Within optB88-vdW//r2SCAN+rVV10, the reaction O-H* + RuO4 → O-RuO3(OH)* on 4H-SiC(0001), with one OH on each top Si atom (0.98 nm² cell) (remark: not checked against measurements; on the hexagonally stacked one of this polytype's two terraces; the path was followed in a higher electronic state) is found to have a ΔE_rxn (separated reactants → adsorbed products) of 0.71 eV. Cu(CH3C(CH2)CH3)* → Cu* + CH3C(CH2)CH3* on θ-CuAl2(001) (Al termination) was studied in rev-vdW-DF2 (remark: this method puts whole depositions too far uphill; the surface itself rearranges), where its reaction energy with each species adsorbed separately equals 0.04 eV. The etch step Br2(g) → Br (on 1 N) + Br (on 1 Si), with the surface's N-Si parted (Br2 breaking its Br-Br bond) on clean β-Si3N4(10-10) surface (1.32 nm² cell) was studied in HSE06-D3(BJ)//r2SCAN+rVV10 (remark: not checked against measurements), where its relative energy of the product (separated reactants = 0) equals -3.58 eV. the reaction Ta(HN(CH3)2)(N(CH3)2)3(NH)* → Ta(N(CH3)2)3(NH)* + HN(CH3)2* on N-terminated ε-TaN(10-11) was studied in RPBE//rev-vdW-DF2 (remark: this method puts whole depositions too far uphill), where its reaction energy with each species adsorbed separately equals -2.61 eV.